{"compound": "AlInGa4P4As2", "space_group": "Cm", "method": "PET-MAD-S 1.6 (machine-learned potential)", "V/N [A^3/atom]": 21.9}
{"compound": "orthorhombic CaF2", "system": "neutral Ca vacancy (V_Ca), 24-atom cell", "method": "DFT-PBE", "total magnetic moment per cell [μB]": 2, "largest local magnetic moment (spin contribution) [μB]": 0.264}
{"compound": "Cu", "system": "(110) film, about 9 Å thick, with Ni for the outermost Cu", "method": "DFT-PBEsol", "spin polarization ratio near the Fermi energy [%]": -49.12, "largest local magnetic moment (spin contribution) [μB]": 0.338}
{"compound": "Al1 As3 In3 Sb1", "space_group": "Amm2", "method": "PET-MAD-S 1.6 (machine-learned potential)", "V/N [A^3/atom]": 28.6}
{"compound": "In6 N5 P1", "space_group": "P31m", "system": "(10-10) facet, 10.9 Å film", "method": "DFT-PBEsol", "average nearest-neighbor distance [Å]": 2.148, "separation of the film's two opposite outermost atomic planes [Å]": 9.296, "closest atom–atom distance [Å]": 2.051}
{"compound": "S3 Se1 Sn2", "space_group": "P-3m1", "method": "PBE+D3(BJ)", "calculated band gap [eV]": 1.01}
{"compound": "orthorhombic PtSi", "space_group": "Pnma", "system": "(010) surface, 7.3 Å film", "experimental value": "PtSi (Pnma): work function = 4.97 eV", "method": "AM05", "workfunction [eV]": 4.81}
{"compound": "Cu3 O4 Sn1", "system": "sheet", "method": "DFT-PBEsol", "remark": "doubtful", "workfunction [eV]": 4.80}
{"compound": "O8 Ti1 Zr3", "space_group": "I-42m", "system": "neutral interstitial Li (Li_i), 24-atom cell", "method": "DFT-PBE", "largest atomic shift in the host crystal [Å]": 0.300}
{"compound": "HfO2", "space_group": "Pca21", "system": "(100) surface, 10.6 Å film", "method": "DFT-PBE", "average nearest-neighbor distance [Å]": 2.016, "separation of the film's two opposite outermost atomic planes [Å]": 10.28, "closest atom–atom distance [Å]": 1.971}
{"compound": "N2 Sn1 Zn1", "space_group": "R3m", "system": "neutral interstitial H (H_i), 28-atom cell, from the pure elements", "method": "DFT (r2SCAN)", "E_form [eV]": -0.12}
{"compound": "Bh CoPt", "space_group": "P-6m2", "system": "(11-20) surface, 6.7 Å film", "method": "MACE-MPA-0 (machine-learned potential)", "specific surface energy [J/m2]": 2.01}
{"compound": "ZrGeO4", "space_group": "I41/a", "method": "MACE-MPA-0+D3(BJ) (machine-learned potential)", "ΔH_f [eV/atom]": -2.77}
{"compound": "ScInN2", "space_group": "P3m1", "system": "neutral Sc-on-In antisite, 36-atom cell, from the pure elements", "method": "DFT-PBEsol", "E_form [eV]": -3.65}
{"compound": "Ge6 S1 Te5", "system": "sheet", "method": "SevenNet-0 (machine-learned potential)", "ΔH_f [eV/atom]": -0.07}
{"compound": "Ba1 Ni2 P2", "space_group": "I4/mmm", "system": "(1 0 0) facet, 5.9 Å film", "method": "MACE-MPA-0 (machine-learned potential)", "specific surface energy [J/m2]": 0.90}